Calculated properties

At the LAK level, SnSiO4 (Cmmm) shows a formation energy per atom of -2.27 eV per atom. According to SevenNet-0 (machine-learned potential), InScGaAlSe6 (R3) has a formation energy per atom of -0.80 eV per atom. At the BLYP level, TiZn2 (P6_3/mmc, No. 194) (remark: doubtful: it includes the strain energy of another functional's geometry) shows a formation energy per atom of -0.12 eV per atom. According to PBE+U, Li5MnF8 (Cmmm, No. 65) has a formation energy per atom of -3.05 eV per atom. At the PET-OMAD-S (machine-learned potential) level, YGa2AlN4 (I-4m2) shows a formation energy per atom of -0.72 eV per atom. At the MACE-MPA-0 (machine-learned potential) level, NiAs-type NiTe (P6_3/mmc, No. 194) shows a formation energy per atom of -0.20 eV per atom. Measurements on it find a formation enthalpy of -37.6 kJ/mol (NiAs type, 298 K). At the PBEsol level, RuCoPtNi (Pmm2, No. 25) shows a formation energy per atom of 0.04 eV per atom. At the PBEsol level, Sc4In3GaN8 (Pm, No. 6) shows a formation energy per atom of -0.97 eV per atom. According to SevenNet-l3i5 (machine-learned potential), CdAg2Sn (Fm-3m, No. 225) has a formation energy per atom of 0.01 eV per atom. At the MACE-MPA-0+D3(BJ) (machine-learned potential) level, CsCdAs3O6 (R3) shows a formation energy per atom of -1.41 eV per atom. According to PET-OMat-S (machine-learned potential), Si3Ge5 (Pm) has a formation energy per atom of 0.02 eV per atom. At the revTPSS level, Hg5SeTe4 (I4/mmm, No. 139) (remark: doubtful: it includes the strain energy of another functional's geometry) shows a formation energy per atom of -0.03 eV per atom.